| formula | space group | case | functional | work function [eV] |
|---|---|---|---|---|
| C<sub>3</sub>MnTh<sub>2</sub>Y(101) surface | P4/mmm | - | r2SCAN | 2.95 |
| tetragonal Mo5Si3 | I4/mcm | (112) surface | r2SCAN | 4.20 |
| SnGe | P21/m | (10-1) surface | r2SCAN | 4.74 |
| HfSb(210) surface | P2<sub>1</sub>3 | - | PBEsol | 4.34 |
| WFe4B2P | I4/mcm | (001) surface | r2SCAN | 4.84 |
| Ca2RuTcO6 | P21/c | (211) surface | r2SCAN | 4.65 |
| GeMnSb<sub>2</sub>(110) surface | I-42d | - | r2SCAN+rVV10 | 4.78 |
| C<sub>5</sub>Mn<sub>2</sub>V<sub>4</sub>(10-1) surface | C2/m | - | r2SCAN | 4.41 |
| calcium nickel nitride(101) surface | P4<sub>2</sub>/mmc | non-spin-polarized | PBEsol | 2.76 |
| Co<sub>3</sub>Fe<sub>5</sub>Ni<sub>2</sub>(112) surface | P2/m | - | r2SCAN | 4.83 |
| AlC<sub>2</sub>Tc(0001) surface | P6<sub>3</sub>/mmc | - | r2SCAN | 3.41 |
| L10 CrPt(101) surface | - | - | r2SCAN | 4.73 |
| Cr<sub>2</sub>Ge<sub>2</sub>TiZr(11-2) surface | P2<sub>1</sub>/m | - | r2SCAN | 4.25 |
| Cu<sub>2</sub>Mn<sub>4</sub>NPt<sub>2</sub>(111) surface | P4/mmm | - | r2SCAN | 4.02 |
| MoFe3Al6Si2 | R-3m | (0001) surface | r2SCAN | 3.78 |
| Co<sub>4</sub>Ga<sub>3</sub>Zn(211) surface | Im-3m | - | r2SCAN | 4.48 |